NaTl-type LiAl, (110) plane strained biaxially by +1.5% by LDA -> DOS within ~0.2 eV of E$_F$ 0.199 states/eV per atom, average v$_F$ 5.471 10⁵ m/s
InGeTe (R$\bar{3}$m, rhombohedral), in the InSnTe lattice by r2SCAN+rVV10 -> DOS within ~0.2 eV of E$_F$ 0.070 states/eV per atom
Ag$_4$In (C2/m, monoclinic) by LDA -> DOS within ~0.2 eV of E$_F$ 0.285 states/eV per atom
TiRh2Zn (P4/mmm) by LDA (VWN)+SOC -> DOS within ~0.2 eV of E$_F$ 0.310 states/eV per atom, average v$_F$ 2.492 10⁵ m/s